DFT results

[r²SCAN] MoVN (#156), cell parameters taken from TiVN: density of electronic states g(E) within roughly 0.2 eV on either side of the Fermi level = 0.741 states/eV per atom, average band velocity magnitude at EF = 4.836 10⁵ m/s, directionally averaged bare plasma frequency = 6.760 eV, basal-plane Drude plasma energy ħω_p = 6.566 eV, c-axis Drude plasma frequency = 7.131 eV, orientation-averaged ρλ product = 5.757 10⁻¹⁶ Ω m²
[LDA] AgAl (#63): density of electronic states g(E) within roughly 0.2 eV on either side of the Fermi level = 0.245 states/eV per atom